Relaxed structures from a DFT study of As on N's site in Al7BN8 (Cm)

They can include metastable forms and reference structures, such as a clean host or a free molecule. Learned potentials proposed many of the starting structures, and made any amorphous part.

A periodic cell (Al42AsB6N47), relaxed in DD-RSH-CAM:
96
Lattice="9.7657 0 0.0055 4.8829 -9.1373 0.0027 -0.0177 0 -10.5579" pbc="T T T"
N 12.894 -6.076 -10.54
N 8.011 -3.062 -10.543
Al -0.009 -0.001 -10.528
N 3.105 -0.001 -10.522
Al 4.982 -0.001 -10.542
N 5.485 -7.575 -9.695
N 10.368 -7.592 -9.665
Al 12.222 -7.572 -9.688
Al 7.34 -1.567 -9.691
N 10.369 -1.563 -9.692
N 5.485 -1.545 -9.668
Al 7.375 -7.639 -9.628
Al 2.481 -4.599 -9.646
N 10.366 -4.619 -9.63
N 5.484 -4.519 -9.633
Al 7.365 -4.54 -9.642
Al 2.493 -1.5 -9.63
Al 4.779 -7.329 -7.999
Al 9.662 -1.807 -7.996
Al 9.932 -7.625 -7.863
Al 9.828 -4.626 -7.852
Al 4.945 -4.512 -7.855
Al 5.051 -1.513 -7.865
N 8.047 -7.727 -7.803
N 12.7 -7.414 -7.828
N 3.03 -4.679 -7.805
N 7.914 -4.46 -7.802
N 7.817 -1.723 -7.831
N 3.167 -1.413 -7.806
As 5.657 -9.136 -7.029
Al 7.381 -6.113 -6.989
N 10.59 -6.095 -6.987
B 12.185 -6.07 -6.996
N 5.538 -6.005 -7.004
B 7.302 -3.067 -6.998
N 10.422 -3.131 -7.002
Al 2.499 -3.026 -6.992
N 5.707 -3.042 -6.989
B 2.776 -0.002 -7.008
N 5.612 0 -6.989
Al 7.462 0 -6.975
N 12.745 -6.09 -5.4
N 7.863 -3.048 -5.403
N 3.107 -0.001 -5.384
Al 4.88 -6.103 -5.281
N 7.995 -6.101 -5.256
N 3.112 -3.038 -5.259
Al 4.989 -3.049 -5.25
Al 9.763 -3.035 -5.279
Al 4.972 -0.001 -5.256
Al 9.872 -6.089 -5.247
N 7.913 0 -5.178
Al 9.737 0 -4.955
Al 7.386 -7.6 -4.362
N 5.488 -4.593 -4.365
Al 7.367 -4.607 -4.374
Al 2.484 -4.532 -4.377
N 10.371 -4.544 -4.363
Al 2.503 -1.539 -4.365
N 5.493 -7.558 -4.27
N 10.373 -7.613 -4.331
Al 12.229 -7.613 -4.329
N 10.376 -1.579 -4.267
N 5.491 -1.525 -4.334
Al 7.346 -1.526 -4.332
Al 9.832 -7.602 -2.564
Al 9.84 -4.592 -2.593
Al 4.957 -4.547 -2.596
Al 4.949 -1.536 -2.567
N 12.807 -7.739 -2.492
Al 4.962 -7.599 -2.51
N 7.92 -7.488 -2.506
N 7.925 -4.702 -2.526
N 3.042 -4.437 -2.528
N 3.037 -1.651 -2.509
Al 9.845 -1.539 -2.507
N 7.925 -1.399 -2.494
N 5.724 -6.055 -1.739
B 7.344 -6.085 -1.72
N 10.428 -6.09 -1.715
Al 12.264 -6.078 -1.701
B 2.461 -3.053 -1.723
Al 7.381 -3.061 -1.703
N 10.607 -3.082 -1.736
N 5.546 -3.047 -1.718
N 0.658 0 -1.692
Al 2.495 -0.001 -1.691
N 5.71 0 -1.734
B 7.341 0 -1.71
N 7.868 -6.088 -0.125
N 2.985 -3.051 -0.128
N 7.873 -0.001 -0.115
Al 9.757 -6.098 -0.008
Al 5.024 -6.04 -0.017
Al 9.908 -3.098 -0.014
Al 4.874 -3.041 -0.011

A periodic cell (Al42AsB6N47, charge -1, atomic moments summing to 0.4 μB), relaxed in DD-RSH-CAM with forces of up to 0.13 eV/Å left:
96
Lattice="9.7657 0 0.0055 4.8829 -9.1373 0.0027 -0.0177 0 -10.5579" pbc="T T T"
N 7.981 -9.134 -10.51
N 8.004 -3.068 -10.535
Al -0.013 -0.001 -10.529
Al 4.975 -0.009 -10.541
N 5.486 -7.572 -9.696
N 10.367 -7.596 -9.676
Al 12.224 -7.572 -9.725
Al 2.485 -4.595 -9.682
N 5.481 -1.55 -9.657
Al 7.335 -1.576 -9.674
N 10.365 -1.559 -9.682
Al 7.376 -7.632 -9.626
N 10.368 -4.616 -9.641
N 5.486 -4.524 -9.636
Al 7.366 -4.548 -9.641
Al 2.489 -1.494 -9.616
Al 4.774 -7.326 -8.002
Al 9.66 -1.806 -7.988
Al 9.932 -7.624 -7.873
N 12.696 -7.421 -7.87
Al 9.83 -4.624 -7.862
Al 4.943 -4.516 -7.859
Al 5.046 -1.514 -7.856
N 8.046 -7.727 -7.801
N 3.032 -4.666 -7.848
N 7.916 -4.462 -7.802
N 7.816 -1.725 -7.814
N 3.163 -1.411 -7.791
As 5.657 -9.128 -7.024
N 10.494 -9.134 -6.988
Al 12.344 -9.119 -6.962
Al 7.382 -6.111 -6.983
N 10.581 -6.096 -7.01
B 12.191 -6.074 -7.032
N 5.539 -6.006 -7.001
B 7.303 -3.059 -6.988
N 10.423 -3.133 -7.002
Al 2.503 -3.044 -6.985
N 5.705 -3.044 -6.986
B 2.779 -0.004 -6.996
N 12.737 -6.09 -5.53
N 7.867 -3.043 -5.402
N 3.114 -0.004 -5.382
Al 4.854 -6.101 -5.269
N 8.002 -6.101 -5.254
Al 9.888 -6.091 -5.253
Al 9.772 -3.042 -5.272
Al 9.869 -9.131 -5.247
N 12.786 -9.109 -5.159
N 3.107 -3.063 -5.246
Al 4.982 -3.051 -5.246
Al 14.61 -9.136 -4.946
Al 7.391 -7.601 -4.357
N 5.493 -4.588 -4.366
Al 7.37 -4.606 -4.369
N 10.379 -4.549 -4.363
Al 2.505 -1.551 -4.359
N 5.5 -7.566 -4.272
N 10.384 -7.611 -4.33
Al 12.261 -7.536 -4.282
Al 2.513 -4.603 -4.336
N 10.375 -1.578 -4.268
N 5.491 -1.526 -4.332
Al 7.348 -1.513 -4.324
Al 9.851 -7.607 -2.562
Al 4.92 -4.562 -2.599
Al 9.857 -4.588 -2.592
Al 4.942 -1.542 -2.563
Al 4.923 -7.589 -2.518
N 7.93 -7.48 -2.502
N 7.933 -4.711 -2.522
N 3.022 -4.304 -2.466
N 3.034 -1.611 -2.507
Al 9.838 -1.534 -2.506
N 7.923 -1.438 -2.49
N 12.786 -7.873 -2.424
Al 12.299 -6.078 -1.809
N 5.538 -9.129 -1.689
Al 7.373 -9.118 -1.686
N 5.736 -6.059 -1.738
B 7.35 -6.087 -1.726
N 10.444 -6.09 -1.723
N 5.542 -3.058 -1.718
Al 7.376 -3.08 -1.702
N 10.593 -3.063 -1.727
B 2.465 -3.02 -1.714
N 5.697 -0.022 -1.723
B 7.347 -0.034 -1.697
N 7.88 -6.089 -0.121
N 2.985 -3.021 -0.107
N 7.873 -0.03 -0.088
Al 9.771 -6.098 -0.021
N 12.908 -6.075 -0.032
Al 5.018 -6.042 -0.027
Al 9.9 -3.091 -0.012
Al 4.871 -3.042 -0.011

A periodic cell (Al42AsB6N47, charge -2), relaxed in DD-RSH-CAM with forces of up to 0.10 eV/Å left:
96
Lattice="9.7657 0 0.0055 4.8829 -9.1373 0.0027 -0.0177 0 -10.5579" pbc="T T T"
Al 4.866 -9.134 -10.539
N 7.972 -9.129 -10.51
N 7.995 -3.072 -10.535
Al 4.966 -0.016 -10.547
Al 12.228 -7.571 -9.77
N 5.488 -7.568 -9.703
N 10.368 -7.6 -9.694
Al 2.489 -4.592 -9.724
N 10.369 -4.611 -9.658
N 5.476 -1.555 -9.656
Al 7.33 -1.583 -9.667
N 10.358 -1.554 -9.682
Al 7.376 -7.626 -9.63
Al 7.366 -4.554 -9.645
N 5.489 -4.527 -9.645
Al 2.483 -1.487 -9.608
Al 4.769 -7.319 -8.012
Al 9.66 -1.801 -7.987
Al 9.933 -7.625 -7.89
N 12.693 -7.429 -7.918
N 3.034 -4.655 -7.894
Al 9.831 -4.623 -7.879
Al 4.942 -4.518 -7.868
Al 5.043 -1.515 -7.856
N 8.047 -7.727 -7.806
N 7.917 -4.462 -7.808
N 7.816 -1.725 -7.81
N 3.161 -1.41 -7.785
B 12.193 -6.076 -7.077
As 5.657 -9.125 -7.028
N 10.496 -9.131 -6.997
Al 12.347 -9.101 -6.962
Al 7.381 -6.11 -6.983
N 10.573 -6.096 -7.039
N 5.538 -6.005 -7.003
Al 2.508 -3.061 -6.984
B 7.305 -3.054 -6.986
N 10.426 -3.134 -7.01
N 5.705 -3.044 -6.991
B 2.783 -0.006 -6.992
N 12.727 -6.09 -5.633
N 7.874 -3.038 -5.407
N 3.124 -0.008 -5.387
Al 4.825 -6.1 -5.254
N 8.013 -6.101 -5.26
Al 9.907 -6.092 -5.264
Al 9.783 -3.048 -5.274
Al 9.882 -9.125 -5.248
N 12.783 -9.086 -5.155
N 3.107 -3.086 -5.242
Al 4.98 -3.054 -5.247
Al 14.606 -9.131 -4.947
Al 7.401 -7.601 -4.358
N 5.508 -4.582 -4.375
Al 7.378 -4.606 -4.37
N 10.39 -4.552 -4.37
Al 2.508 -1.563 -4.36
N 5.518 -7.572 -4.283
N 10.396 -7.607 -4.338
Al 2.546 -4.676 -4.298
N 10.375 -1.577 -4.275
N 5.492 -1.526 -4.338
Al 7.351 -1.502 -4.325
Al 12.295 -7.462 -4.246
Al 9.876 -7.61 -2.567
Al 4.872 -4.592 -2.619
Al 9.879 -4.583 -2.598
Al 4.933 -1.554 -2.567
Al 4.873 -7.559 -2.542
N 7.946 -7.472 -2.505
N 7.948 -4.717 -2.525
N 3.028 -1.571 -2.512
N 7.918 -1.476 -2.495
Al 9.829 -1.522 -2.511
N 12.758 -7.965 -2.39
N 2.996 -4.208 -2.431
Al 12.339 -6.074 -1.923
N 5.528 -9.11 -1.702
Al 7.363 -9.093 -1.694
N 5.759 -6.061 -1.744
B 7.358 -6.087 -1.74
N 10.464 -6.089 -1.737
N 5.533 -3.076 -1.729
Al 7.367 -3.103 -1.709
B 2.459 -2.977 -1.708
N 10.579 -3.038 -1.725
B 7.341 -0.072 -1.69
N 5.684 -0.046 -1.719
N 7.892 -6.089 -0.12
N 12.912 -6.072 -0.083
N 2.982 -2.993 -0.096
N 7.871 -0.054 -0.078
Al 9.785 -6.096 -0.041
Al 5.019 -6.042 -0.047
Al 9.891 -3.083 -0.017
Al 4.867 -3.045 -0.021

A periodic cell (Al42AsB6N47, charge +4, atomic moments summing to 1.3 μB), relaxed in DD-RSH-CAM with forces of up to 0.11 eV/Å left:
96
Lattice="9.7657 0 0.0055 4.8829 -9.1373 0.0027 -0.0177 0 -10.5579" pbc="T T T"
Al 9.701 -6.089 -10.548
N 12.917 -6.122 -10.474
N 8.013 -3.081 -10.536
N 3.079 -0.011 -10.516
Al 4.943 -0.013 -10.536
Al 12.162 -7.72 -9.926
Al 7.307 -7.663 -9.699
N 5.414 -7.602 -9.653
N 10.311 -7.588 -9.653
Al 7.323 -1.593 -9.718
N 10.371 -1.51 -9.653
Al 2.449 -4.615 -9.638
Al 7.351 -4.553 -9.646
N 10.35 -4.609 -9.6
N 5.453 -4.545 -9.607
N 5.466 -1.552 -9.645
Al 2.495 -1.507 -9.642
Al 4.322 -6.927 -8.266
N 12.573 -7.842 -8.084
Al 9.668 -1.808 -8.018
Al 10.691 -7.539 -7.861
Al 5.053 -1.508 -7.864
Al 9.783 -4.58 -7.844
N 7.881 -4.518 -7.791
Al 4.994 -4.444 -7.826
N 7.851 -1.782 -7.818
N 7.468 -8.017 -7.666
N 3.043 -4.699 -7.723
N 3.132 -1.413 -7.739
As 5.754 -8.653 -7.339
N 10.418 -9.114 -6.962
N 5.423 -6.071 -7.038
Al 7.284 -6.105 -6.955
B 7.321 -3.087 -6.953
N 10.429 -3.051 -6.989
N 5.722 -3.014 -6.96
Al 7.415 -0.171 -6.985
N 10.658 -5.953 -6.9
Al 2.499 -2.992 -6.92
B 3.046 -0.148 -6.898
B 12.111 -5.628 -6.689
N 12.727 -6.008 -5.369
N 7.867 -3.061 -5.411
N 3.074 -0.053 -5.39
N 12.859 -9.135 -5.251
Al 4.857 -6.061 -5.265
N 7.979 -6.118 -5.28
Al 9.755 -3.046 -5.257
Al 9.861 -9.133 -5.207
Al 9.842 -6.077 -5.194
N 3.122 -3.048 -5.219
Al 4.999 -3.038 -5.216
Al 4.886 -9.131 -4.984
N 5.503 -7.562 -4.354
N 5.497 -4.59 -4.364
Al 7.371 -4.612 -4.358
Al 7.397 -7.591 -4.347
N 10.37 -7.61 -4.328
Al 12.223 -7.614 -4.344
Al 2.461 -4.478 -4.265
N 10.356 -4.532 -4.326
Al 2.519 -1.574 -4.314
N 5.501 -1.51 -4.325
Al 7.357 -1.531 -4.345
N 10.399 -1.55 -4.341
Al 4.95 -7.611 -2.555
Al 9.83 -4.597 -2.551
Al 4.962 -4.541 -2.589
N 12.808 -7.728 -2.532
Al 9.846 -7.608 -2.541
N 7.923 -7.495 -2.514
N 7.919 -4.734 -2.518
N 3.047 -4.428 -2.472
N 3.039 -1.668 -2.484
Al 4.957 -1.546 -2.548
Al 9.845 -1.538 -2.541
N 7.927 -1.426 -2.543
N 5.726 -6.081 -1.779
B 7.342 -6.098 -1.76
B 7.334 -0.078 -1.756
N 5.542 -9.135 -1.725
N 10.436 -6.095 -1.678
Al 12.272 -6.079 -1.691
N 5.551 -3.058 -1.698
Al 7.384 -3.079 -1.706
N 10.604 -3.062 -1.729
B 2.456 -3.048 -1.7
Al 2.494 -0.01 -1.704
N 5.704 -0.014 -1.727
N 7.862 -0.094 -0.241
N 7.827 -6.108 -0.102
Al 5.059 -6.032 -0.076
N 2.97 -3.063 -0.079
Al 4.86 -3.052 -0.005
Al 9.905 -3.088 -0.008
Al 9.739 -0.014 -0.026

A periodic cell (Al42AsB6N47, charge +5, atomic moments summing to 0.5 μB), relaxed in r2SCAN:
96
Lattice="9.7657 0 0.0055 4.8829 -9.1373 0.0027 -0.0177 0 -10.5579" pbc="T T T"
Al 9.842 -3.09 -10.529
Al 4.914 -0.009 -10.496
N 5.48 -7.682 -9.732
Al 7.37 -7.643 -9.689
N 10.354 -7.605 -9.668
Al 12.203 -7.623 -9.699
N 5.503 -4.563 -9.65
Al 7.378 -4.559 -9.659
N 5.433 -1.571 -9.66
Al 2.473 -1.51 -9.703
N 10.362 -1.507 -9.716
Al 12.242 -4.691 -9.612
N 10.37 -4.608 -9.63
Al 7.298 -1.623 -9.643
Al 4.807 -7.573 -8.023
Al 9.692 -1.556 -7.996
N 7.985 -7.773 -7.861
Al 9.951 -7.575 -7.882
Al 4.954 -4.612 -7.893
Al 9.82 -4.513 -7.864
Al 5.03 -1.545 -7.869
N 12.721 -7.467 -7.829
N 3.033 -4.681 -7.818
N 7.909 -4.444 -7.812
N 7.834 -1.696 -7.812
N 3.071 -1.331 -7.842
B 7.891 -9.099 -7.134
N 5.549 -6.189 -7.073
N 10.481 -9.131 -7.013
Al 7.399 -6.109 -7.029
N 10.589 -6.026 -7.024
B 12.198 -6.011 -7.024
N 5.689 -3.098 -7.027
B 7.3 -3.112 -7.026
Al 2.49 -3.023 -7.033
N 10.408 -2.93 -7.014
Al 7.438 -0.007 -7.02
N 7.948 -9.071 -5.602
N 12.757 -6.036 -5.485
As 0.256 -0.003 -5.506
Al 4.88 -6.083 -5.367
N 7.84 -3.062 -5.413
Al 9.851 -9.103 -5.313
N 8.046 -6.054 -5.314
Al 9.909 -6.036 -5.284
Al 4.983 -3.097 -5.302
N 3.118 -3.043 -5.305
Al 9.73 -3.033 -5.294
N 8.102 -0.021 -5.116
Al 2.653 -1.448 -4.607
N 5.609 -7.64 -4.481
Al 7.516 -7.557 -4.463
Al 12.26 -7.497 -4.461
N 10.404 -7.614 -4.373
N 5.48 -4.635 -4.373
Al 7.378 -4.614 -4.381
Al 2.501 -4.51 -4.379
N 10.399 -4.493 -4.368
Al 7.223 -1.609 -4.422
N 5.401 -1.51 -4.416
N 10.352 -1.478 -4.321
Al 8.863 -0.145 -3.075
N 13.135 -7.506 -2.809
N 2.981 -1.234 -2.798
Al 5.261 -7.34 -2.656
Al 9.855 -7.591 -2.594
N 7.921 -7.342 -2.585
Al 9.851 -4.627 -2.609
Al 4.965 -4.507 -2.591
Al 1.171 -1.668 -2.55
Al 4.845 -1.511 -2.631
N 7.961 -4.647 -2.542
N 3.059 -4.47 -2.473
N 7.681 -1.368 -2.514
N 5.491 -9.114 -1.88
N 5.498 -2.988 -1.753
Al 7.444 -8.899 -1.746
Al 12.34 -6.186 -1.745
N 10.493 -6.127 -1.744
B 7.412 -5.965 -1.715
N 5.812 -5.939 -1.705
N 10.715 -3.222 -1.655
Al 7.356 -3.074 -1.714
N 5.614 -0.026 -1.701
B 7.032 -0.387 -1.483
B 2.413 -3.562 -1.449
N 7.786 -0.089 -0.182
N 7.909 -6.087 -0.145
N 2.999 -3.151 -0.116
Al 9.723 -0.033 -0.084
N 12.92 -6.154 -0.004
Al 5.027 -6.081 0.002
Al 9.796 -6.097 -0.02
Al 4.896 -3.087 -0.016
N 8.003 -3.059 -0.003
N 3.079 -0.01 -0.036

A periodic cell (Al42AsB6N47, charge +3, atomic moments summing to 0.6 μB), relaxed in r2SCAN:
96
Lattice="9.7657 0 0.0055 4.8829 -9.1373 0.0027 -0.0177 0 -10.5579" pbc="T T T"
Al 9.716 -6.085 -10.55
N 7.981 -9.135 -10.508
Al 9.847 -9.13 -10.531
N 12.892 -6.079 -10.539
N 8.026 -3.071 -10.539
Al 12.22 -7.667 -9.907
Al 7.284 -7.658 -9.687
N 5.415 -7.571 -9.733
N 10.343 -7.575 -9.658
Al 7.344 -1.574 -9.72
N 5.487 -1.534 -9.652
N 10.394 -1.498 -9.652
Al 2.466 -4.61 -9.636
N 10.36 -4.603 -9.605
N 5.462 -4.52 -9.627
Al 7.352 -4.549 -9.649
Al 2.525 -1.501 -9.63
N 12.6 -7.801 -8.074
Al 4.536 -7.199 -8.135
Al 9.689 -1.82 -8.01
Al 10.712 -7.546 -7.865
Al 9.791 -4.593 -7.851
Al 4.962 -4.466 -7.851
Al 5.073 -1.506 -7.864
N 7.894 -4.531 -7.8
N 7.866 -1.778 -7.83
N 3.174 -1.441 -7.752
N 7.462 -8.029 -7.662
N 3.025 -4.657 -7.733
As 5.777 -8.862 -7.188
N 10.462 -9.119 -6.964
Al 7.276 -6.125 -6.966
N 5.435 -6.019 -7.035
B 7.321 -3.103 -6.966
N 10.433 -3.079 -6.983
N 5.728 -3.023 -6.977
Al 7.45 -0.159 -6.995
N 10.664 -5.963 -6.911
Al 2.507 -2.997 -6.932
B 2.983 -0.172 -6.888
B 12.133 -5.632 -6.725
N 12.745 -6.011 -5.381
N 7.881 -3.068 -5.409
N 3.12 -0.059 -5.357
Al 4.881 -6.056 -5.281
N 7.994 -6.124 -5.287
Al 9.77 -3.053 -5.257
N 7.998 -0.004 -5.251
Al 9.883 -9.136 -5.221
Al 9.855 -6.084 -5.208
N 3.136 -3.044 -5.224
Al 5.014 -3.041 -5.232
Al 0.026 -0.013 -4.954
N 5.526 -7.559 -4.355
Al 7.423 -7.606 -4.351
Al 12.248 -7.61 -4.359
N 5.513 -4.588 -4.365
Al 7.385 -4.617 -4.363
Al 7.377 -1.539 -4.351
N 10.394 -7.611 -4.336
Al 2.481 -4.484 -4.285
N 10.373 -4.54 -4.331
Al 2.542 -1.571 -4.308
N 10.42 -1.575 -4.315
N 5.525 -1.515 -4.331
Al 4.969 -7.599 -2.552
Al 9.856 -7.604 -2.553
Al 9.837 -4.591 -2.558
Al 4.974 -4.533 -2.594
Al 4.974 -1.537 -2.556
N 12.825 -7.717 -2.547
N 7.938 -7.499 -2.517
N 7.931 -4.719 -2.523
N 3.06 -4.42 -2.491
N 3.059 -1.658 -2.481
Al 9.858 -1.543 -2.533
N 7.944 -1.425 -2.545
N 5.729 -6.064 -1.78
B 7.348 -0.059 -1.757
N 5.558 -9.136 -1.736
B 7.343 -6.091 -1.746
N 10.433 -6.09 -1.693
Al 12.27 -6.067 -1.717
Al 7.396 -3.071 -1.711
N 10.614 -3.062 -1.722
B 2.474 -3.046 -1.698
N 5.562 -3.046 -1.704
Al 2.513 -0.005 -1.7
N 5.713 -0.003 -1.733
N 7.881 -0.071 -0.236
N 7.843 -6.102 -0.101
Al 5.021 -6.018 -0.066
N 2.985 -3.052 -0.082
Al 4.881 -9.132 -0.034
Al 9.916 -3.082 0.001
Al 4.878 -3.034 -0.007

A periodic cell (Al42AsB6N47, charge +1, atomic moments summing to 0.6 μB), relaxed in r2SCAN:
96
Lattice="9.7657 0 0.0055 4.8829 -9.1373 0.0027 -0.0177 0 -10.5579" pbc="T T T"
Al 4.87 -9.122 -10.533
N 7.988 -9.132 -10.52
Al 9.863 -9.131 -10.543
N 12.901 -6.076 -10.543
Al 9.898 -3.078 -10.547
N 8.023 -3.045 -10.538
N 5.494 -7.576 -9.693
N 10.365 -7.585 -9.667
Al 12.216 -7.569 -9.699
Al 7.33 -1.554 -9.698
N 5.477 -1.541 -9.666
Al 7.389 -7.626 -9.636
Al 2.488 -4.597 -9.647
N 10.371 -4.607 -9.623
N 5.489 -4.52 -9.639
Al 7.371 -4.533 -9.646
Al 2.515 -1.493 -9.626
N 10.374 -1.515 -9.617
Al 4.759 -7.293 -8.027
Al 9.609 -1.869 -7.966
Al 9.934 -7.618 -7.866
Al 4.948 -4.511 -7.863
Al 5.051 -1.512 -7.864
N 8.05 -7.719 -7.807
N 12.695 -7.423 -7.834
N 3.036 -4.676 -7.809
Al 9.833 -4.634 -7.849
N 7.919 -4.454 -7.804
N 7.798 -1.701 -7.829
N 3.158 -1.408 -7.8
As 5.688 -9.117 -7.076
B 7.689 -9.127 -7.007
N 10.479 -9.133 -6.986
Al 12.319 -9.128 -6.985
Al 7.391 -6.104 -6.992
N 10.589 -6.094 -6.98
B 12.181 -6.07 -6.99
N 5.543 -6.013 -7.007
B 7.288 -3.076 -6.983
N 10.425 -3.135 -6.982
Al 2.506 -3.034 -6.988
N 5.7 -3.045 -6.986
N 12.748 -6.095 -5.398
N 7.862 -3.052 -5.399
N 3.095 -0.003 -5.385
Al 4.878 -6.098 -5.288
N 7.998 -6.1 -5.258
Al 9.762 -3.063 -5.261
N 3.114 -3.044 -5.257
Al 4.969 -0.003 -5.256
Al 9.872 -6.093 -5.241
Al 4.985 -3.056 -5.247
N 7.915 -0.008 -5.199
Al 9.706 -0.051 -4.926
Al 7.406 -7.602 -4.366
N 5.49 -4.602 -4.365
Al 7.368 -4.611 -4.367
Al 2.488 -4.538 -4.369
Al 2.518 -1.548 -4.36
N 5.504 -7.598 -4.336
N 10.372 -7.621 -4.332
Al 12.227 -7.611 -4.336
N 10.376 -4.554 -4.348
N 10.388 -1.596 -4.278
N 5.484 -1.526 -4.336
Al 7.335 -1.537 -4.336
Al 9.835 -7.602 -2.563
Al 9.84 -4.589 -2.579
Al 4.955 -4.544 -2.596
Al 4.951 -1.534 -2.564
N 12.815 -7.735 -2.511
Al 4.965 -7.609 -2.536
N 7.92 -7.492 -2.514
N 7.926 -4.698 -2.525
N 3.043 -4.435 -2.526
N 3.039 -1.646 -2.509
Al 9.844 -1.544 -2.507
N 7.928 -1.403 -2.508
N 5.721 -6.066 -1.762
N 10.593 -9.135 -1.733
B 7.347 -6.084 -1.73
N 10.432 -6.09 -1.712
Al 12.269 -6.077 -1.706
Al 7.385 -3.059 -1.703
N 10.603 -3.069 -1.718
B 2.464 -3.048 -1.72
N 5.548 -3.047 -1.715
N 0.657 -0.003 -1.699
Al 2.499 0 -1.694
B 7.34 -0.001 -1.72
N 12.758 -9.134 -0.114
N 7.869 -6.08 -0.124
N 2.981 -3.043 -0.116
Al 9.76 -6.087 -0.007
Al 5.031 -6.038 -0.031
Al 4.875 -3.039 -0.01
